Simulation summary

α-cristobalite SiO2(101) with 4.9 Si-H per nm², recoil ejection of O from the surface, kick along the outward normal to the O atom, which has 2 O-Si bonds to the surface and lies 1.34 Å below the highest atom, 1.63 nm² cell at 0 K, one trajectory after a recoil of 12.53 eV
functional: r²SCAN molecular dynamics
PE gain (t = 74.47 fs): 9.34 eV
PE gain (t = 101.75 fs): 9.70 eV

Cl atom adsorbed on the surface of a freestanding 1T-SnSe2 monolayer
functional: HSE
remark: not checked against measurements
E_form (neutral, from Cl2 gas): 0.51 eV

cubic Rh [Fm-3m, No. 225], freestanding 0.76 nm thick membrane with (100) surface orientation, made, thickness: 4 atomic layers, top-side adsorbate: ordered Cl at 6.9 atoms/nm², temperature: 300 K, transport direction: [001]
functional: PBEsol on rescaled r²SCAN geometries
remark: not checked against measurements
ballistic-limit G/W (chemical potential shift Δμ = -0.2 eV): 17.1 G₀/nm
ballistic-limit G/W (chemical potential shift Δμ = -0.1 eV): 16.2 G₀/nm
ballistic-limit G/W (chemical potential shift Δμ = +0.1 eV): 13.5 G₀/nm
ballistic-limit G/W (chemical potential shift Δμ = +0.2 eV): 13.3 G₀/nm

aqueous equilibrium [Ti(OH)4(H2O)2] + HSO3⁻ + H⁺ ⇌ [Ti(SO3)(OH)2(H2O)2] + 2 H2O, ligand, in any protonation state: sulfite
functional: DLPNO-CCSD(T)/CBS//B3LYP-D4 plus ωB97M-V/SMD solvation with no outer waters and a literature proton hydration energy
remark: not checked against measurements, and ωB97M-V/SMD's mean absolute error on binding constants is 8.1 log units
base-10 logarithm of the equilibrium constant at 25 °C: 13.5

cubic Si [Fd-3m, No. 227], uniaxial tension along [111] superimposed on a constant hydrostatic pressure of 8 GPa, other stress components relaxed, stress and strain relative to the hydrostatic state
functional: r²SCAN
remark: not checked against measurements
ideal strength in tension (first peak of the true stress vs. strain curve): 29.8 GPa
engineering tensile strain at peak stress: 22.5 %

clean Cu(111) vs. amorphous SiO2 with 4.1 OH/nm², initial uptake of bis(cyclopentadienyl)cobalt with no inhibitor, precursor partial pressure 10 Pa
functional: transition-state theory on rev-vdW-DF2//r²SCAN+rVV10 (no better than guessing on published processes)
remark: this method missed its lab check on sticking probabilities; first steps on ideal surfaces, not a film's selectivity; one patch of a glass that a learned potential made; the slab has a lower form; this approach missed its lab check on selectivity; uptake on Cu(111) may be too high
lg of the substrate-to-substrate uptake rate ratio, Cu(111) divided by SiO2, T = 150 °C: 6.7
lg of the substrate-to-substrate uptake rate ratio, Cu(111) divided by SiO2, T = 250 °C: 4.2
lg of the substrate-to-substrate uptake rate ratio, Cu(111) divided by SiO2, T = 350 °C: 2.6

Σ19 (32-50)[0001] symmetric tilt grain boundary in hcp Ru
functional: r²SCAN
remark: not checked against measurements; a lower structure may exist
work of separation W_sep to relaxed, clean crystal surfaces: 5.34 J m⁻²

beta-Ga2O3, C–Si defect pair (C_O–Si_Ga), ground-state configuration in each charge state
functional: HSE
remark: not checked against measurements
ΔV_rel (q = -1, E_F = E_V): 3.7 Å3
defect relaxation volume in charge state -1 at E_F = E_CBM: -3.7 Å3
gradient of formation energy against tensile biaxial strain, (001) plane, charge -1, p-type limit (E_F at VBM): -77 meV/%
∂E_form/∂ε for [100] uniaxial loading with free lateral relaxation, tensile strain positive, charge -1, Fermi energy at the VBM: -60 meV/%

gas-phase dissociation Ru(CO)2(PMe3) → Ru(CO)(PMe3) + CO
functional: PBE0-D3(BJ)//ωB97X-D3(BJ)
remark: not checked against measurements; a ground state's spin is unsure
D_0: 2.04 eV

nonpolar layered hexagonal AlN in which the layers are held flat and scandium substitutes for 50% of all cations while occupying only alternate basal layers, variable-cell relaxation to zero stress, Al24Sc24N48 supercell
functional: GGA-PBEsol
remark: not checked against measurements
E − E_wz: 34.8 meV per formula unit

a-InGaZnO4, O atom (neighbours Ga at 1.89 Å (which has 4 O), Zn at 2.04 Å (4 O), In at 2.19 Å (5 O), In at 2.36 Å (6 O)), quenched sample no. 1, free of defects
functional: r²SCAN ΔSCF
remark: not checked against measurements; a learned potential made the glass
O 1s core-level binding energy shift relative to the O average in the defect-free film: 0.30 eV

tetragonal ordered Ge0.25Si0.75 [P-4m2, No. 115], substitutional I on the Ge site (I_Ge), atomically ordered alloy
functional: r²SCAN
distance between I and its nearest neighbor Si in the +1 charge state: 2.72 Å
displacement of I from the lattice site in charge state +1: 0.08 Å
distance between I and its nearest neighbor Si in the 0 charge state: 2.70 Å
displacement of I from the lattice site in charge state 0: 0.30 Å